Calculated properties

## GaAsSb (Sb content 93.75%)/InAlAs (In content 37.5%) heterostructure, (001) orientation, at the in-plane lattice constant of InP
HSE06 + spin-orbit coupling results
electron barrier from the first layer into the second layer: -0.190 eV
hole barrier from the first layer into the second layer: 1.11 eV
theoretical energy gap of the first layer: 0.688 eV
theoretical energy gap of the second layer: 1.61 eV

## Si0.125Ge0.875/Si on Si0.375Ge0.625(001)
HSE06 + spin-orbit coupling results
electron barrier from the first layer into the second layer: -0.715 eV
hole barrier from the first layer into the second layer: 0.592 eV
theoretical energy gap of the first layer: 0.834 eV
theoretical energy gap of the second layer: 0.711 eV

## InGaAs (In content 56.25%)/Al0.125Ga0.875As0.625Sb0.375 heterostructure, (001) orientation, at the in-plane lattice constant of InP
HSE06 + spin-orbit coupling results
electron barrier from the first layer into the second layer: 0.488 eV
hole barrier from the first layer into the second layer: -0.280 eV
theoretical energy gap of the first layer: 0.601 eV
theoretical energy gap of the second layer: 0.809 eV

## MgSeTe (Te content 68.75%)/MgSe heterostructure, (001) orientation, at the in-plane lattice constant of GaSb
HSE06 + spin-orbit coupling results
electron barrier from the first layer into the second layer: -0.319 eV
hole barrier from the first layer into the second layer: 0.965 eV
theoretical energy gap of the first layer: 2.72 eV
theoretical energy gap of the second layer: 3.36 eV

## Si0.125Ge0.8125Sn0.0625/SiGe (Ge content 15.625%) heterostructure, (001) orientation, at the in-plane lattice constant of Si0.5Ge0.5
HSE06 + spin-orbit coupling results
electron barrier from the first layer into the second layer: -0.471 eV
hole barrier from the first layer into the second layer: 0.706 eV
theoretical energy gap of the first layer: 0.614 eV
theoretical energy gap of the second layer: 0.849 eV

## β-Ga2O3/β-AlGaO3 heterostructure, (010) orientation, at the in-plane lattice constant of β-Ga2O3
a dielectric-dependent hybrid + spin-orbit coupling results
electron barrier from the first layer into the second layer: 1.06 eV
theoretical energy gap of the first layer: 5.04 eV
theoretical energy gap of the second layer: 6.12 eV

## InGaAs (In content 43.75%)/AlAsSb (Sb content 25%) heterostructure, (001) orientation, at the in-plane lattice constant of In0.375Ga0.625As
HSE06 + spin-orbit coupling results
electron barrier from the first layer into the second layer: 0.636 eV
hole barrier from the first layer into the second layer: 0.232 eV
theoretical energy gap of the first layer: 0.723 eV
theoretical energy gap of the second layer: 1.59 eV

## ZnSTe (Te content 43.75%)/ZnSSe (Se content 68.75%) heterostructure, (001) orientation, at the in-plane lattice constant of ZnS0.5625Se0.4375
HSE06 + spin-orbit coupling results
electron barrier from the first layer into the second layer: -0.302 eV
hole barrier from the first layer into the second layer: 0.869 eV
theoretical energy gap of the first layer: 1.99 eV
theoretical energy gap of the second layer: 2.56 eV

## GaAsSb (Sb content 25%)/InAlAs (In content 43.75%) heterostructure, (001) orientation, at the in-plane lattice constant of In0.375Al0.625As
HSE06 + spin-orbit coupling results
electron barrier from the first layer into the second layer: 0.276 eV
hole barrier from the first layer into the second layer: 0.585 eV
theoretical energy gap of the first layer: 0.742 eV
theoretical energy gap of the second layer: 1.60 eV

## ZnSe/ZnCdS (Zn content 25%) heterostructure, (001) orientation, at the in-plane lattice constant of GaAs
HSE06 + spin-orbit coupling results
electron barrier from the first layer into the second layer: -0.632 eV
hole barrier from the first layer into the second layer: 0.602 eV
theoretical energy gap of the first layer: 2.32 eV
theoretical energy gap of the second layer: 2.29 eV

## CdSe/ZnTe heterostructure, (001) orientation, at the in-plane lattice constant of Zn0.125Cd0.875Se
HSE06 + spin-orbit coupling results
electron barrier from the first layer into the second layer: 1.41 eV
hole barrier from the first layer into the second layer: -0.785 eV
theoretical energy gap of the first layer: 1.37 eV
theoretical energy gap of the second layer: 1.99 eV
expt.: the interface of ZnTe with CdSe: valence band offset = 0.64 eV (in size); the interface of ZnTe with CdSe (zincblende): conduction band offset = 1.22 eV (in size, film, type II alignment, x-ray photoelectron spectroscopy)

## In0.125Ga0.875As0.25Sb0.75/AlAsSb (Sb content 87.5%) heterostructure, (001) orientation, at the in-plane lattice constant of InAs
HSE06 + spin-orbit coupling results
electron barrier from the first layer into the second layer: 0.736 eV
hole barrier from the first layer into the second layer: 0.417 eV
theoretical energy gap of the first layer: 0.344 eV
theoretical energy gap of the second layer: 1.50 eV

## CdTe/CdMgTe (Cd content 25%) heterostructure, (110) orientation, at the in-plane lattice constant of CdTe
HSE06 + spin-orbit coupling results
electron barrier from the first layer into the second layer: 0.650 eV
hole barrier from the first layer into the second layer: 0.485 eV
theoretical energy gap of the first layer: 1.27 eV
theoretical energy gap of the second layer: 2.40 eV

## Al0.125Ga0.875As0.5625Sb0.4375/In0.5625Al0.1875Ga0.25As heterostructure, (001) orientation, at the in-plane lattice constant of InP
HSE06 + spin-orbit coupling results
electron barrier from the first layer into the second layer: -0.358 eV
hole barrier from the first layer into the second layer: 0.396 eV
theoretical energy gap of the first layer: 0.843 eV
theoretical energy gap of the second layer: 0.882 eV

## InAs0.75P0.25/In0.375Al0.625As on InAs0.25P0.75(001)
HSE06 + spin-orbit coupling results
electron barrier from the first layer into the second layer: 0.723 eV
hole barrier from the first layer into the second layer: 0.222 eV
theoretical energy gap of the first layer: 0.564 eV
theoretical energy gap of the second layer: 1.51 eV

## CdTe/Zn0.125Mg0.875S0.0625Te0.9375 heterostructure, (001) orientation, at the in-plane lattice constant of CdTe
HSE06 + spin-orbit coupling results
electron barrier from the first layer into the second layer: 0.853 eV
hole barrier from the first layer into the second layer: 0.513 eV
theoretical energy gap of the first layer: 1.27 eV
theoretical energy gap of the second layer: 2.63 eV

## Si/Si0.875Sn0.125 on Si0.375Ge0.625(001)
HSE06 + spin-orbit coupling results
electron barrier from the first layer into the second layer: 0.282 eV
hole barrier from the first layer into the second layer: -0.164 eV
theoretical energy gap of the first layer: 0.711 eV
theoretical energy gap of the second layer: 0.830 eV

## InGaAs (In content 81.25%)/AlAsSb (Sb content 56.25%) heterostructure, (001) orientation, at the in-plane lattice constant of InAs
HSE06 + spin-orbit coupling results
electron barrier from the first layer into the second layer: 1.05 eV
hole barrier from the first layer into the second layer: 0.0206 eV
theoretical energy gap of the first layer: 0.262 eV
theoretical energy gap of the second layer: 1.34 eV

## SiGe (Ge content 9.375%)/SiGe (Ge content 59.375%) heterostructure, (001) orientation, at the in-plane lattice constant of Si0.75Ge0.25
HSE06 + spin-orbit coupling results
electron barrier from the first layer into the second layer: 0.296 eV
hole barrier from the first layer into the second layer: -0.449 eV
theoretical energy gap of the first layer: 0.986 eV
theoretical energy gap of the second layer: 0.834 eV

## GaSb/In0.625Al0.125Ga0.25As heterostructure, (001) orientation, at the in-plane lattice constant of In0.55Ga0.45As
HSE06 + spin-orbit coupling results
electron barrier from the first layer into the second layer: -0.799 eV
hole barrier from the first layer into the second layer: 0.878 eV
theoretical energy gap of the first layer: 0.650 eV
theoretical energy gap of the second layer: 0.729 eV

## β-Al0.5In0.25Ga1.25O3/β-Al1.5Ga0.5O3 on β-Al0.75Ga1.25O3(001)
a dielectric-dependent hybrid + spin-orbit coupling results
electron barrier from the first layer into the second layer: 1.15 eV
theoretical energy gap of the first layer: 5.26 eV
theoretical energy gap of the second layer: 6.83 eV

## InAlAs (In content 81.25%)/In0.6875Al0.3125As0.9375Sb0.0625 heterostructure, (001) orientation, at the in-plane lattice constant of In0.875Al0.125As
HSE06 + spin-orbit coupling results
electron barrier from the first layer into the second layer: 0.141 eV
hole barrier from the first layer into the second layer: -0.0572 eV
theoretical energy gap of the first layer: 0.676 eV
theoretical energy gap of the second layer: 0.760 eV

## GaSb/InAlP (In content 56.25%) heterostructure, (110) orientation, at the in-plane lattice constant of InAs0.03P0.97
HSE06 + spin-orbit coupling results
electron barrier from the first layer into the second layer: -0.0594 eV
hole barrier from the first layer into the second layer: 1.45 eV
theoretical energy gap of the first layer: 0.400 eV
theoretical energy gap of the second layer: 1.79 eV

## In0.1875Ga0.8125As0.25Sb0.75/AlAs0.5Sb0.5 on GaSb(001)
HSE06 + spin-orbit coupling results
electron barrier from the first layer into the second layer: 0.475 eV
hole barrier from the first layer into the second layer: 0.532 eV
theoretical energy gap of the first layer: 0.313 eV
theoretical energy gap of the second layer: 1.32 eV